YPuNBr3 (C2/m); r2SCAN+rVV10; mean Y Bader volume 14.6 Å^3; mean Pu Bader volume 20.5 Å^3; mean N Bader volume 16.9 Å^3; mean Br Bader volume 34.6 Å^3
Cr2Ni9Ge (P4/mmm); r2SCAN; mean Cr Bader volume 9.7 Å^3; mean Ni Bader volume 11.1 Å^3; mean Ge Bader volume 12.3 Å^3
K4W2O6S2·3H2O (C2/c); r2SCAN; mean K Bader volume 20.9 Å^3; mean W Bader volume 13.1 Å^3; mean O Bader volume 20.0 Å^3; mean H Bader volume 2.1 Å^3; mean S Bader volume 37.7 Å^3
Ga3Ni2Zr (P6/mmm); r2SCAN; mean Zr Bader volume 15.4 Å^3; mean Ni Bader volume 13.5 Å^3; mean Ga Bader volume 14.6 Å^3